Relaxed structures from a DFT study of MoOCl4 adsorbed on Mo(110) precovered with 10.7 H per nm²

They can include metastable forms and reference structures, such as a clean host or a free molecule. Learned potentials proposed many of the starting structures, and made any amorphous part.

A slab (Cl4H12Mo65O), relaxed in rev-vdW-DF2 with the first 32 atoms held:
82
Lattice="10.9074 0 0 -3.6358 10.2836 0 0 0 25" pbc="T T F"
Mo 0 0 6
Mo 2.727 0 6
Mo 5.454 0 6
Mo 8.181 0 6
Mo -0.909 2.571 6
Mo 1.818 2.571 6
Mo 4.545 2.571 6
Mo 7.272 2.571 6
Mo -1.818 5.142 6
Mo 0.909 5.142 6
Mo 3.636 5.142 6
Mo 6.363 5.142 6
Mo -2.727 7.713 6
Mo 0 7.713 6
Mo 2.727 7.713 6
Mo 5.454 7.713 6
Mo 0.909 1.285 8.226
Mo 3.636 1.285 8.226
Mo 6.363 1.285 8.226
Mo 9.089 1.285 8.226
Mo 0 3.856 8.226
Mo 2.727 3.856 8.226
Mo 5.454 3.856 8.226
Mo 8.181 3.856 8.226
Mo -0.909 6.427 8.226
Mo 1.818 6.427 8.226
Mo 4.545 6.427 8.226
Mo 7.272 6.427 8.226
Mo -1.818 8.998 8.226
Mo 0.909 8.998 8.226
Mo 3.636 8.998 8.226
Mo 6.363 8.998 8.226
Mo 5.452 0.012 10.447
Mo 8.174 0.006 10.434
Mo 1.812 2.575 10.444
Mo 4.539 2.562 10.435
Mo 3.623 5.139 10.433
Mo 6.351 5.117 10.446
Mo 5.441 7.72 10.444
Mo 0.003 0.009 10.474
Mo 2.736 0.018 10.453
Mo 7.272 2.566 10.456
Mo 9.99 2.575 10.473
Mo 9.069 5.149 10.523
Mo 0.884 5.166 10.471
Mo -2.706 7.703 10.466
Mo -0.012 7.733 10.505
Mo 2.713 7.718 10.46
Mo 3.612 1.33 12.609
Mo 6.348 1.303 12.636
Mo 9.043 1.331 12.637
Mo 2.706 3.874 12.637
Mo 5.425 3.869 12.608
Mo 1.841 6.436 12.64
Mo 7.175 6.453 12.594
Mo 6.376 9.022 12.576
Mo 3.636 9.069 12.601
Mo 0.863 1.303 12.717
Mo 0.058 3.864 12.671
Mo 4.538 6.479 12.661
Mo 0.847 8.993 12.691
Mo -1.864 9.051 12.702
Mo 8.117 3.889 12.787
Mo -0.982 6.42 12.885
H 2.379 2.246 13.729
H 5.021 2.205 13.685
H -0.447 2.269 13.741
H 4.133 4.752 13.692
H 3.28 7.429 13.681
H 2.348 9.945 13.702
H 5.075 9.922 13.695
H -0.31 10.027 13.729
H 7.827 2.131 13.809
H 1.499 4.74 13.768
H 6.638 3.961 13.983
H -0.482 4.88 14.038
O 8.395 5.616 14.04
Cl 0.76 7.365 14.633
Mo -2.694 7.649 14.643
Cl 5.858 6.944 14.871
Cl -2.703 10.154 14.971
Cl -1.81 7.37 16.771
